Calculated properties

bilayer of GaSe-type Ga2SeTe (Se-Ga-Ga-Te from the bottom) on GaSe-type Ga2SeTe (Te-Ga-Ga-Se from the bottom) with its upper layer shifted 5/6 of the cell's long diagonal from AbbA AccA stacking, sites lettered from the bottom, anions in capitals, AbbA BaaB is at 1/3; r2SCAN+rVV10 (remark: not checked against measurements); energy relative to AbbA BaaB stacking: 49.41 meV per unit cell; interlayer spacing between the facing atomic planes: 3.664 Å
antiparallel bilayer of GaSe-type AlS on GaS with its upper layer shifted 1/6 of the cell's long diagonal from AbbA AccA stacking, sites lettered from the bottom, anions in capitals, strained to a common lattice, AbbA BaaB is at 1/3; r2SCAN+rVV10 (remark: not checked against measurements); energy relative to AbbA BaaB stacking: 36.82 meV per unit cell; interlayer spacing between the facing atomic planes: 3.566 Å; electrostatic potential step (vacuum above minus below): 13.6 mV